Calculated properties

formula  space group  case  method  remark  result
Ag/Si(100)-p(2×2) (single adatom, clean surface with buckled dimers)  -  -  transition-state theory on HSE06//r2SCAN+rVV10 with r2SCAN+rVV10's prefactor  the same calculation in r2SCAN+rVV10 missed its lab check on barriers  hopping rate per path in the second easiest direction at 25 °C 110 s⁻¹; hopping rate per path in the second easiest direction at 100 °C 15000 s⁻¹; hopping rate per path in the second easiest direction at 250 °C 3.9e+06 s⁻¹; hopping rate per path in the second easiest direction at 400 °C 8.6e+07 s⁻¹
elementary step NH3(ads) + Br(ads) → NH2(ads) + HBr(ads) on the Si-terminated (110) surface of Mo5Si3  -  -  rev-vdW-DF2  this method missed its lab check  reaction barrier referenced to the separately adsorbed reactants 1.64 eV
solid Au(CNtBu)(CF3) (CF3 has SMILES F[C-](F)F)  -  molecular crystal, P21/c, Z = 8 (primitive cell), ordered model of the disordered structure  r2SCAN+rVV10//rev-vdW-DF2  the same calculation in rev-vdW-DF2 missed its lab check on differences between like compounds  sublimation enthalpy ΔH_sub at 298 K 117.0 kJ mol⁻¹
corundum (aluminum(III) oxide)  -  Mo_{Al} defect, charge 0, spin 3/2, about C3 symmetry, nucleus: O with 3 Al at 1.84 to 2.02 Å and 1 Mo at 2.08 Å, 2.08 Å from the atom with the most spin, mean of 3 alike  HSE06  -  ¹⁷O HFC principal value Aii (lowest in magnitude) -1.24 MHz; ¹⁷O HFC principal value Aii (second largest in magnitude) 2.52 MHz; principal component of A(¹⁷O) with the largest absolute value -2.96 MHz; core-polarization contribution to the ¹⁷O isotropic hyperfine coupling constant 1.20 MHz
extra Ni atom on the surface of free-standing puckered monolayer GeSe  -  -  r2SCAN+rVV10  -  most stable charge state for EF at midgap 0.00 e
β-PbF2(111)  -  reaction Pb* + 2 F* + C2H6(g) → Pb vacancy + PbF(C2H5)(g) + HF(g) at a top Pb atom (originally bonded to 7 F), 1.35 nm² cell  rev-vdW-DF2//r2SCAN+rVV10  r2SCAN+rVV10 missed its lab check on which materials etch; may include a rearrangement of the surface; the vacancy's form may be peculiar to r2SCAN+rVV10  overall reaction energy per removed atom 4.93 eV
reaction Ru(C6H6)(chd)* → Ru(cyclo[CCHCHCHCHCH])(chd)* + H* on Al-terminated RuAl(100) precovered with 16.1 H per nm²  -  1.61 nm² cell, chd: 1,3-cyclohexadiene  r2SCAN+rVV10//rev-vdW-DF2  the same calculation in rev-vdW-DF2 missed its lab check on clean surfaces' barriers; the barrier may be too high, as the path starts above the reactants' lowest state; any barrier to entering the layer is left out  transition-state energy referenced to the vapor-phase reactant -0.03 eV
the product complex of the gas-phase abstraction Si(CH3)3(N(CH3)2) + O → Si(CH3)3(N(CH2)(CH3)) + OH  -  triplet  ωB97X-D3(BJ)  -  ΔS(298 K, 1 bar) relative to separated reactants -105.4 J/(mol K); sum of Hirshfeld charges on the atoms of the first reactant 0.20 e; net unpaired spin population on the atoms from the first reactant 1.01
hydroxylated α-cristobalite SiO2(101) (single silanols, 4.9 OH/nm²)  -  band of the rock of CH3 bonded to C (mixed with the wag of CH2 bonded to C and Mo; the lower in wavenumber of 2 such; one mode per cell) at the reacting site after the step O-MoCl4* + BEt3 → O-MoEtCl3* + BEt2Cl (earlier: MoCl5 binds at O-H and loses Cl as HCl), 1.6 nm² per periodic cell  PBEsol  such values missed their lab check in r2SCAN+rVV10; the product may have lower forms  harmonic vibrational wavenumber ν̃ 849 1/cm
a free-standing (101) film of 8 cation layers cut from polar orthorhombic (Pca21) Hf0.5Zr0.5O2  -  polar axis c, Hf and Zr in alternate planes, with 1 × (O replaced by N on the positive face and O replaced by F on the negative face) per 37 Å² cell  r2SCAN on r2SCAN+rVV10 geometries  not checked against measurements; the bare film is only metastable  energy change from the bare film (per pair of charges put on the faces, taking up HF and NH3 and giving off H2O, negative if favorable) -0.264 eV
Cu (copper)  Fm-3m, No. 225  substitutional Mo-Ti pair (both on Cu sites), 108-site cell, d_pair = 3.60 Å, site-to-site distance 3.57 Å, 4 host neighbors in common  r²SCAN  -  local magnetic moment on Mo 0.01 μ_B; local magnetic moment on Ti 0.00 μ_B
gas-phase dissociative electron attachment e⁻ + Ti(NCO)(NMe2)3 → Ti(NMe2)3⁻ + NCO  -  -  PBE0-D3(BJ)//ωB97X-D3(BJ)  not checked against measurements; a ground state's spin is unsure  reaction threshold energy from thermochemistry at 0 K 4.82 eV
gaseous Ru(CH2CHCH2)(cod)I  -  cod: 1,5-cyclooctadiene  ωB97X-D3(BJ)  -  total dipole moment 5.24 D
thermal ALD MoSi2 from MoF6 + SiH3N(CH3)2 (in that order) on Mo/Si-terminated tetragonal MoSi2(110)  -  doses: 10 Pa for 2 s then 100 Pa for 10 s, with 5 s purges  a mean-field microkinetic model on r2SCAN+rVV10//rev-vdW-DF2 (worse than guessing on published processes)  this model missed its lab check; some by-products' volatility is assumed; saturation is unsure, as dense layers rebuild the surface; no growth of MoSi2, with solid C favoured; that may be false, as this functional puts deposition too far uphill; the amount may depend on the film's assumed reach; the outcome rests on a by-product's vapour pressure, which is very unsure  net Mo GPC at 200 °C 0.00 atoms/nm²; net Si GPC at 200 °C 0.00 atoms/nm²
N_O with added H near the a-Al2O3/a-InGa3Zn2O8 interface  -  a-InGa3Zn2O8 side of interface 1, d = 0.2 Å  TASK  one site in one model; a metastable level in HSE06; the passivant doesn't stay bonded at the defect; a nearby site is lower; a lower state of another sort isn't counted; includes a wider rearrangement of the stack; an unsure charge correction; its depth differs with its charge; the same calculation in HSE06 missed its lab check  defect level (+4/+3) above EV of a-InGa3Zn2O8 1.25 eV
β-gallium sesquioxide  C2/m, No. 12  Zn_{Ga}-F_{O} associate, charge +1, spin 1/2, on the Ga site with 4 O at a mean 1.84 Å and the O site with 3 Ga at a mean 1.91 Å, about C1 symmetry, nucleus: Ga with 4 O at 1.82 to 1.88 Å, 3.21 Å from the atom with the most spin  DD-PBE0 on HSE06 geometries  -  ⁶⁹Ga quadrupolar coupling constant CQ 20.7 MHz; net unpaired spin inside the atomic Voronoi polyhedron -0.003 electrons